Formula  Symmetry  Case  Theory  Remark  Result
TiAl6  C2/m  -  r2SCAN  -  mean density of states in a window of roughly ±0.4 eV centred on E_F 0.590 states/eV per atom
Sr2TaNb4O9  P4/mmm  -  HSE06  -  mean density of states in a window of roughly ±0.4 eV centred on E_F 0.121 states/eV per atom
cubic Ca2Rh  Fm-3m, cubic  -  HSE12s  -  mean density of states in a window of roughly ±0.4 eV centred on E_F 0.511 states/eV per atom
C15 TaV2  Fd-3m, cubic  point defect Sc_Ta, 25% Sc doping  WC  -  mean density of states in a window of roughly ±0.4 eV centred on E_F 1.535 states/eV per atom
tetragonal BaTi4O6  P4/mmm, tetragonal  neutral point defect V_Ti (5-fold site), 33-atom supercell  r2SCAN+D3(BJ)-ATM  -  mean density of states in a window of roughly ±0.4 eV centred on E_F 0.353 states/eV per atom
trigonal Au7Ag2  P-31m, trigonal  neutral point defect V_Ag, 27-atom supercell  N12  doubtful  mean density of states in a window of roughly ±0.4 eV centred on E_F 0.336 states/eV per atom
Ba2Zn  I4/mmm  Ag substituting for Zn, 1 in 9  HSE06  -  mean density of states in a window of roughly ±0.4 eV centred on E_F 0.856 states/eV per atom
monoclinic Ti5VC2N4  Cm, monoclinic  -  HISS  -  mean density of states in a window of roughly ±0.4 eV centred on E_F 0.245 states/eV per atom
rhombohedral Sr3BiO6  R-3, rhombohedral  point defect Ba_Sr (site 2 of 2), 16.7% Ba doping  HSE06  -  mean density of states in a window of roughly ±0.4 eV centred on E_F 0.827 states/eV per atom
orthorhombic PtNiCuAl  Pmmm, orthorhombic  point defect Mn_Ni, site fraction 1/8  r2SCAN  -  mean density of states in a window of roughly ±0.4 eV centred on E_F 0.317 states/eV per atom; spin polarisation near the Fermi level -13.88 %; total spin magnetic moment of the cell 4.201 μ_B; largest on-site spin moment 3.898 μ_B
CaLa3In12  P4/mmm  neutral In-on-La antisite (site 2 of 2), 32-atom cell  SOGGA11  -  mean density of states in a window of roughly ±0.4 eV centred on E_F 0.472 states/eV per atom
hexagonal magnesium diboride  -  point defect Bi_Mg, 4.17% Bi doping  TM  -  mean density of states in a window of roughly ±0.4 eV centred on E_F 0.226 states/eV per atom
tetragonal MnAu9Ag2  P4/mmm, tetragonal  neutral point defect O_i, 24-atom supercell  LDA  not the ground state  mean density of states in a window of roughly ±0.4 eV centred on E_F 0.340 states/eV per atom; spin polarisation near the Fermi level -16.07 %; total spin magnetic moment of the cell 8.942 μ_B; largest on-site spin moment 4.038 μ_B
tetragonal SrVNiAs2  I-4m2, tetragonal  point defect Pt_Ni, site fraction 1/5  r2SCAN  -  mean density of states in a window of roughly ±0.4 eV centred on E_F 0.473 states/eV per atom; spin polarisation near the Fermi level 36.71 %; total spin magnetic moment of the cell 6.205 μ_B; largest on-site spin moment 1.611 μ_B
rhombohedral LaScAu4In2  R-3m, rhombohedral  -  r2SCAN+SOC  -  mean density of states in a window of roughly ±0.4 eV centred on E_F 0.423 states/eV per atom
TaPt  P4/nmm  -  HSE12  -  mean density of states in a window of roughly ±0.4 eV centred on E_F 0.314 states/eV per atom
monoclinic Sc6SiAs2Se3  C2/m, monoclinic  -  r2SCAN+SOC  -  mean density of states in a window of roughly ±0.4 eV centred on E_F 0.333 states/eV per atom
La3ScO  Pm-3m  -  r2SCAN+SOC  -  mean density of states in a window of roughly ±0.4 eV centred on E_F 0.943 states/eV per atom
1T-niobium(IV) sulfide  -  point defect Si_S, site fraction 1/18  TM  -  mean density of states in a window of roughly ±0.4 eV centred on E_F 0.506 states/eV per atom
La2YPt4Ga3  C222  -  rev-vdW-DF2  -  mean density of states in a window of roughly ±0.4 eV centred on E_F 0.620 states/eV per atom
trigonal HfSnS2Te2  P-3m1, trigonal  neutral point defect V_Te, 24-atom supercell  r2SCAN+D3(BJ)  -  mean density of states in a window of roughly ±0.4 eV centred on E_F 0.301 states/eV per atom
monoclinic La4As2SbBi  P2/m, monoclinic  neutral point defect H_i, 32-atom supercell  HSE06  doubtful: the average over energy may be far from the value at the Fermi level itself, and can even change the other way  mean density of states in a window of roughly ±0.4 eV centred on E_F 0.254 states/eV per atom
tetragonal Mg2Sc3Zr  P4/mmm, tetragonal  -  r2SCAN  -  mean density of states in a window of roughly ±0.4 eV centred on E_F 1.005 states/eV per atom; shear modulus (VRH average) 35.06 GPa; polycrystalline Young's modulus (Hill) 87.14 GPa; elastic tensor component C11 113.1 GPa; elastic tensor component C12 11.72 GPa; elastic tensor component C13 46.85 GPa
trigonal InAl5N5As  P3m1, trigonal  point defect Si_N (site 1 of 5), site fraction 1/15  vdW-DF3-opt1  -  mean density of states in a window of roughly ±0.4 eV centred on E_F 0.072 states/eV per atom